First-principles data

Ga₃PdBa₂ (space group Pmm2, No. 25) by r²SCAN => ΔEf -0.59 eV atom⁻¹
AlTiSc₂C (space group P4/mmm, No. 123) by r²SCAN => ΔEf -0.65 eV atom⁻¹
Cr2Rh3 (space group I4/mmm) by r²SCAN => ΔEf -0.13 eV atom⁻¹
PbRb₂Si₃O₉ (space group P6₃/m, No. 176) by r²SCAN => ΔEf -2.48 eV atom⁻¹
MnAu2Cl8 (space group C2/c) by r²SCAN+U+rVV10 => ΔEf -0.74 eV atom⁻¹
rubidium germanium iodide (space group Pnma, No. 62) by r²SCAN+rVV10 => ΔEf -0.89 eV atom⁻¹
CeTlBr₄ (space group C2/c, No. 15) by r²SCAN+U => ΔEf -1.80 eV atom⁻¹
NiCeGe₂ (space group Cmcm, No. 63) by r²SCAN => ΔEf -0.78 eV atom⁻¹
Y2BiOsO8 (space group Cmmm) by r²SCAN => ΔEf -2.23 eV atom⁻¹
Bi₃Te₂Se₂ (space group C2/m, No. 12) by r²SCAN+rVV10 => ΔEf -0.27 eV atom⁻¹
Al₂Ir₃Y (space group P6/mmm, No. 191) by r²SCAN => ΔEf -0.91 eV atom⁻¹
MoNaH₂F₈ (space group Cccm, No. 66) by r²SCAN+U => ΔEf -2.43 eV atom⁻¹
Al₃Au₃Y (space group P2₁/m, No. 11) by r²SCAN => ΔEf -0.65 eV atom⁻¹
PrNa₂KCl₆ (space group R3, No. 146) by r²SCAN+rVV10 => ΔEf -2.38 eV atom⁻¹
UGdLi₄O₆ (space group C2, No. 5) by r²SCAN+U => ΔEf -2.84 eV atom⁻¹
RhFeLa₂Ge₄ (space group Amm2, No. 38) by r²SCAN => ΔEf -0.71 eV atom⁻¹
CuLi₂F₄ (space group P4₁22, No. 91) by r²SCAN => ΔEf -2.59 eV atom⁻¹
YIn5I8 (space group C2) by r²SCAN+rVV10 => ΔEf -0.78 eV atom⁻¹
TiPdCuGa (space group F-43m) by r²SCAN => ΔEf -0.48 eV atom⁻¹
NiSbO2I (space group P21/m) by r²SCAN+U+rVV10 => ΔEf -1.00 eV atom⁻¹
Pd₄Si (space group Fdd2, No. 43) by r²SCAN => ΔEf -0.41 eV atom⁻¹
Tl2BaCr2O8 (space group R-3m) by r²SCAN => ΔEf -2.03 eV atom⁻¹
Ga₂(HPO₃)₃·4H₂O (space group P2₁, No. 4) by r²SCAN => ΔEf -1.52 eV atom⁻¹
HgCdF6 (space group R-3) by r²SCAN => ΔEf -1.51 eV atom⁻¹
Cs2AgFeCl6 (space group Fm-3m) by r²SCAN+U+rVV10 => ΔEf -1.56 eV atom⁻¹
Au₂Ag₄Ba₃ (space group C2/m, No. 12) by r²SCAN => ΔEf -0.48 eV atom⁻¹
IrRuW₂ (space group Pmma, No. 51) by r²SCAN => ΔEf -0.11 eV atom⁻¹
Ti5Si3B (space group P63/mcm) by r²SCAN => ΔEf -0.83 eV atom⁻¹
Rh₂Mg₂Ge (space group P4/mbm, No. 127) by r²SCAN => ΔEf -0.58 eV atom⁻¹
ThAg₃Br₈ (space group R3̄m, No. 166) by r²SCAN+rVV10 => ΔEf -1.01 eV atom⁻¹
Fe₂₁Zr₂B₆ (space group Fm3̄m, No. 225) by r²SCAN => ΔEf -0.18 eV atom⁻¹
TaMnAgS₄ (space group Imma, No. 74) by r²SCAN => ΔEf -0.87 eV atom⁻¹